Calculated properties

- α-cristobalite SiO₂(101) with 4.9 single Si-OH groups per nm², reaction O-WF5* + NH3 → O-WF4(NH2)* + HF (co-reactant's ligand exchange; following O-H* + WF6 → O-WF5* + HF; the grafted W is bonded to one O of the surface), periodic surface cell, 1.63 nm²: transition-state theory on rev-vdW-DF2//r²SCAN+rVV10 (remark: r2SCAN+rVV10 missed its lab check on barriers; a higher saddle may lie on the way; a lower path may exist; the products lie above the transition state) log10 of the rate of crossing the barrier in s⁻¹ (from the gas at 1 Torr, per free site, 100 °C) -4.0, log10 of the rate of crossing the barrier in s⁻¹ (from the gas at 1 Torr, per free site, 200 °C) -2.9, log10 of the rate of crossing the barrier in s⁻¹ (from the gas at 1 Torr, per free site, 300 °C) -2.3, log10 of the rate of crossing the barrier in s⁻¹ (from the gas at 1 Torr, per free site, 400 °C) -1.8, log10 of the rate constant of crossing the barrier in s⁻¹ (from the adsorbed state, 100 °C) 0.4, log10 of the rate constant of crossing the barrier in s⁻¹ (from the adsorbed state, 200 °C) 3.0
- Si(100)-(2×1), with one Br on each dimer atom, etch step Br2(g) → Br (near the surface, with no covalent bond to it) + Br (on its neighbour Si), with none of the surface's bonds parted, where Br isn't free, but shares its unpaired electron with Br, 2.9 Å away (the first reaction of Br2 near the Si-Si back bond of (*Si)2(*SiBr)SiBr), 1.18 nm² cell: transition-state theory on rev-vdW-DF2//r²SCAN+rVV10 (remark: r2SCAN+rVV10 missed its lab check on barriers; a higher saddle may lie on the way; a lower path may exist; a spin crossing wasn't calculated; a structure isn't fully relaxed; another bond may react more easily; the saddle may be that of another motion) log10 of the rate of crossing the barrier in s⁻¹ (from the gas at 1 Torr, per free site, 25 °C) -18.5, log10 of the rate of crossing the barrier in s⁻¹ (from the gas at 1 Torr, per free site, 250 °C) -9.4, log10 of the rate of crossing the barrier in s⁻¹ (from the gas at 1 Torr, per free site, 600 °C) -4.3, log10 of the rate constant of crossing the barrier in s⁻¹ (from the adsorbed state, 25 °C) -11.6, log10 of the rate constant of crossing the barrier in s⁻¹ (from the adsorbed state, 250 °C) -1.1